DFT results

Ni2Pd3Co2 (R3m), (11-20) surface, 3.9 Å thick layer | PBEsol | mean distance to the nearest neighbour 2.395 Å | distance between the film's outermost nuclei 2.730 Å | shortest distance between two atoms 2.174 Å
WMoS2Se2 (P2/m), sheet, 3 layers | optB86b-vdW (remark: doubtful) | electron affinity 4.6 eV
Au3SrBa (Amm2) | SG4 (remark: doubtful: it includes the strain energy of another functional's geometry) | energy of mixing from Ba2Au3 and Sr2Au3 in the Cmcm structure 5.379 meV/atom
CdHg2Te3 (I-4m2) | rev-vdW-DF2 | calculated gap between filled and empty levels 0.000 eV
SnPd4Mg5 (P4/mmm) | r²SCAN | lattice constant a 3.126 Å | lattice constant c 17.70 Å
Mg2ScSn3 (Cmmm), (010) surface, 21.4 Å film | HSE06 | work function 3.8 eV
Ga7Te10 (R32), sodium substituting for gallium (Na_Ga) (site 1 of 3), substitution level 1/14 | PBEsol | calculated widest gap near the Fermi level 0.646 eV | calculated gap between filled and empty levels 0.646 eV
AlMn2Mo (P4/mmm), (110) surface, 6.2 Å thick layer | PET-OMat-S (machine-learned potential) | surface energy 2.3 J/m²
Pt5Cu3 (P1), neutral Pt vacancy (site 4 of 5), 24-atom cell, Cu-rich | r²SCAN | defect formation energy 1.1 eV
NbW5Mo2 (I4/mmm), Ti substituting for Nb, 1 in 4 | PBEsol | substitution energy -0.4 eV
CaO2 (Immm), (001) surface, 11.4 Å thick layer | PBEsol | calculated smallest direct gap 2.005 eV
HgAs2 (P-3m1), (11-20) surface, 9.2 Å thick layer | PBEsol | electron affinity 4.2 eV
Pt2NbMg (P4/mmm), neutral niobium-on-magnesium antisite (Nb_Mg), 32-site supercell, all Δμ = 0 relative to the elemental phases | r²SCAN | defect formation energy 1.6 eV
HfSn2S2Se4 (C2/m), sheet, 1 layer | rVV10 | calculated band gap 0.2 eV
RbKSe5 (Cm), (010) surface, 12.6 Å film | LDA (remark: doubtful: the cells may differ in a second way, such as a distortion that only some of them made, so their differences needn't come from the stated change) | electron affinity 3.5 eV
InNb3 (Pm-3n) | rev-vdW-DF2 | density of states within about 0.4 eV of the Fermi level 1.338 states/eV per atom